Na3AsSe3 (space group P213) by r²SCAN+rVV10 => average volume per atom 24 Å³/atom
In2Ba3Ge2Br2 (space group P63/mmc) by r²SCAN+rVV10 => volumetric mass density 5.21 g/cm3, energy above the convex hull of competing phases 82 meV/atom, cohesive energy (E_coh) 3.77 eV/atom, density of states at the Fermi level 0.21 per eV per atom
TcCuO4 (space group Cmcm) by r²SCAN+U+rVV10 => volumetric mass density 4.84 g/cm3, energy above the convex hull of competing phases -7 meV/atom
Sb2TeSe3 (space group P1) by HSE06 => calculated bandgap 1.1 eV
Fe6WTa6 (20-25) surface (space group R-3m) by r²SCAN => E_surf 3.0 J m-2
KCuO2 (potassium cuprate(III)) (space group Pnma) by r²SCAN+U => calculated bandgap 1.7 eV
CoWB (210) surface (space group Pnma), NSP calculation by r²SCAN => workfunction 5.0 eV
Al3GaO6 (space group P21) by r²SCAN => G 148 GPa, elastic modulus (E) 371 GPa
Ca3Cu12NiO16 (space group Fmm2) by HSE06 => net magnetization 0.0 Bohr magnetons per atom
IrMnTe (space group F-43m) by r²SCAN => E_form -0.3 eV/atom
Zr4W3Re5 (space group R-3m), (10-14) surface by r²SCAN => E_surf 3.1 J m-2
Al16NiPb7Se16S16 (space group P2) by HSEsol => volumetric mass density 4.65 g/cm3, energy above the convex hull of competing phases 46 meV/atom
Cu2BaO2 (space group I41/amd) by HSE06 => calculated minimum direct energy gap 2.60 eV, calculated Eg^SOC 2.57 eV
TiMn2Te4 (space group Pnma) by r²SCAN => calculated bandgap 0.0 eV
CsPt2Cd3 (space group P6/mmm) by r²SCAN => volumetric mass density 9.36 g/cm3, cohesive energy (E_coh) 2.83 eV/atom, density of states at the Fermi level 0.32 per eV per atom
AgI (silver(I) iodide) (space group Pnma), H_i by r²SCAN, against HSE06's band edges (remark: relaxed again to a c axis 14% longer than its try's) => EC − ED 1.07 eV, acceptor level position above Ev 1.32 eV, ionization energy of the deepest defect level, measured from the nearer band edge 1.07 eV, defect formation energy of interstitial hydrogen in the +1 charge state for EF at the top of the valence band 0.90 eV